{"formula": "MgMnCu2S4", "sg": "I-42m", "case": "(100) surface, 10.6 Å film", "xc": "DFT (LDA)", "net magnetization [μ_B/atom]": 0.50}
{"formula": "V5Mn6Si", "sg": "No. 65", "xc": "DFT-PBEsol", "net magnetization [μ_B/atom]": 0.05}
{"formula": "W2FeB2", "sg": "No. 127", "xc": "DFT (LDA)", "net magnetization [μ_B/atom]": 0.31}
{"formula": "Mn4FePtNi4", "sg": "P4mm", "case": "(110) surface, 8.2 Å film", "xc": "DFT-PBEsol", "net magnetization [μ_B/atom]": 2.01}
{"formula": "Ir3Fe2Ni2", "sg": "No. 63", "xc": "DFT-PBEsol", "net magnetization [μ_B/atom]": 0.81}
{"formula": "MnNi2S6", "sg": "No. 12", "case": "2D sheet, number of layers: 2", "xc": "HISS", "net magnetization [μ_B/atom]": 0.33}
{"formula": "Ba4CrCuF12", "sg": "No. 12", "xc": "DFT-PBEsol", "net magnetization [μ_B/atom]": 0.17}
{"formula": "BaFeSi3", "sg": "I4mm", "case": "(100) surface, 10.6 Å film", "xc": "DFT (r2SCAN)", "net magnetization [μ_B/atom]": 0.36}
{"formula": "FePt2(001)", "sg": "No. 141", "case": "film thickness 11.5 Å", "xc": "DFT (LDA)", "net magnetization [μ_B/atom]": 1.26}
{"formula": "Ti4Mn3Pd", "sg": "No. 123", "xc": "BEEF-vdW", "net magnetization [μ_B/atom]": 0.05}
{"formula": "Co6PdPtNi", "sg": "No. 8", "xc": "DFT-PBEsol", "net magnetization [μ_B/atom]": 1.28}
{"formula": "Na2Li2IrO4(001)", "sg": "No. 12", "case": "film thickness 6.0 Å", "xc": "HISS", "net magnetization [μ_B/atom]": 0.11}
{"formula": "CoCuAgAl2", "sg": "No. 63", "xc": "OFR2", "net magnetization [μ_B/atom]": 0.34}
{"formula": "U2PN2", "sg": "No. 139", "xc": "rVV10", "net magnetization [μ_B/atom]": 0.60}
{"formula": "YMn2Ga4", "sg": "I4/mmm", "case": "(101) surface, 8.0 Å film", "xc": "HSEsol", "net magnetization [μ_B/atom]": 1.13}
{"formula": "MgVO3(110)", "sg": "No. 63", "case": "film thickness 18.6 Å", "xc": "DFT (r2SCAN)", "net magnetization [μ_B/atom]": 0.20}
{"formula": "CuAsF5", "sg": "No. 15", "xc": "r²SCAN+D3(BJ)", "remark": "not the ground state", "net magnetization [μ_B/atom]": 0.14}
{"formula": "VGeSb", "sg": "P4/nmm", "case": "(100) surface, 7.2 Å film", "xc": "hybrid DFT (HSE06)", "net magnetization [μ_B/atom]": 0.34}
{"formula": "Rb3CrH6", "sg": "No. 225", "xc": "r²SCAN+rVV10", "net magnetization [μ_B/atom]": 0.30}
{"formula": "VO2", "sg": "No. 61", "xc": "WC", "net magnetization [μ_B/atom]": 0.33}
{"formula": "Mn2Rh3Si(010)", "sg": "No. 65", "case": "film thickness 6.3 Å", "xc": "r²SCAN+SOC", "net magnetization [μ_B/atom]": 1.52}
{"formula": "HfPdCu", "case": "slab cut parallel to the (110) plane, ca. 7 Å thick, outermost copper exchanged for cobalt", "xc": "DFT-PBEsol", "net magnetization [μ_B/atom]": 0.20}
{"formula": "CaFePN", "sg": "P4/nmm", "case": "(100) surface, 7.3 Å film", "xc": "vdW-DF-cx", "net magnetization [μ_B/atom]": 0.14}
{"formula": "CuNiO2(100)", "sg": "No. 12", "case": "film thickness 7.2 Å", "xc": "DFT (r2SCAN)", "remark": "doubtful", "net magnetization [μ_B/atom]": 0.25}
{"formula": "BiFeO3", "sg": "R-3c", "xc": "SCAN", "net magnetization [μ_B/atom]": 1.00, "experimental value": "BiFeO3 (perovskite): saturation moment per atom 0.01 μB (in a saturating field, 5 K, weak ferromagnetism of canted antiferromagnet, epitaxial film, SQUID magnetometry)"}
{"formula": "CoNiGe", "sg": "P-62m", "case": "(10-10) surface, 22.8 Å film", "xc": "r²SCAN+rVV10", "net magnetization [μ_B/atom]": 0.41}
{"formula": "Mn2Ge(10-10)", "sg": "No. 194", "case": "film thickness 10.7 Å", "xc": "HISS", "net magnetization [μ_B/atom]": 2.52}
{"formula": "Ba2VO4", "sg": "I4/mmm", "xc": "hybrid DFT (HSE06)", "net magnetization [μ_B/atom]": 0.14}
{"formula": "Cu2Ru3O8(100)", "sg": "No. 12", "case": "film thickness 14.1 Å", "xc": "DFT-PBEsol", "net magnetization [μ_B/atom]": 0.09}
{"formula": "RhCo2NiAl4", "sg": "R-3m", "xc": "DFT (LDA)", "net magnetization [μ_B/atom]": 0.10}
{"formula": "Eu2PBr(11-20)", "sg": "No. 166", "case": "film thickness 8.4 Å", "xc": "DFT-PBEsol", "net magnetization [μ_B/atom]": 3.50}
{"formula": "TiPd2Sn", "case": "(110) film, about 9 Å thick, with Fe for the outermost Pd", "xc": "DFT (r2SCAN)", "remark": "doubtful", "net magnetization [μ_B/atom]": 0.41}